{"formula": "orthorhombic ZnSc2N(001) surface", "sg": "Cmcm", "case": "4.4 Å slab", "xc": "HISS", "remark": "doubtful: it includes the strain energy of another functional's geometry", "surface formation energy [J/m²]": 1.39}